DFT results

We ran DFT (r2SCAN) on orthorhombic Y4Pt3Au (Pmm2, No. 25) and found that its computed energy band gap is 0.00 eV.

When orthorhombic SnSO4 (Pnma, No. 62) is calculated with hybrid DFT (HSE06), the computed energy band gap is 5.27 eV.

When FrAgF3 (I4/mcm) is calculated with hybrid DFT (HSE06), the computed energy band gap is 2.12 eV.

We ran hybrid DFT (HSE06) on monoclinic Rb2K2V2O7 (C2/m, No. 12) and found that its computed energy band gap is 5.09 eV.

We ran hybrid DFT (HSE06) on trigonal AlThI (P-3m1, No. 164) and found that its computed energy band gap is 0.00 eV.

When monoclinic K2(H6TeO6)(SeO4) (C2/c, No. 15) is calculated with hybrid DFT (HSE06), the computed energy band gap is 5.71 eV.

We ran hybrid DFT (HSE06) on monoclinic HI3O8 (P21/c, No. 14) and found that its computed energy band gap is 3.72 eV.

We ran DFT (r2SCAN) on orthorhombic Ca2Mg5Ag3 (Cmc21, No. 36) and found that its computed energy band gap is 0.00 eV.

We ran hybrid DFT (HSE06) on orthorhombic Rb2MgH3F (Immm, No. 71) and found that its computed energy band gap is 4.42 eV.

We ran hybrid DFT (HSE06) on CoMnGaSe4 (P4122) and found that its computed energy band gap is 0.24 eV.

We ran GW (G0W0 from r2SCAN) on cubic SnO2 (Pa-3, No. 205) and found that its computed energy band gap is 2.81 eV. As measured, SnO2 (tetragonal) has a band gap of 3.6 eV (bulk value).

When triclinic Y6AgSi2S14 (P1, No. 1) is calculated with hybrid DFT (HSE06), the computed energy band gap is 0.75 eV.